Computed values

| Crystal | Space group | Case | Theory | Remark | Reduction of the lattice thermal conductivity at 300 K [%] | Added thermal resistivity at 300 K [m K/kW] |
|---|---|---|---|---|---|---|
| 4H-SiC | P63mc | Ir on Si's site, 4H polytype, hexagonal (h) Si site, charge +1, no free-carrier scattering, 1e20 defects/cm³, averaged over directions | HSE06 (partly with r²SCAN force constants) + T-matrix and Boltzmann transport | the same calculation in r2SCAN missed its lab check on dopants that give free carriers; the defect's scattering is probably a little low; from a small supercell, whose images affect the defect strongly | 69 | 4.8 |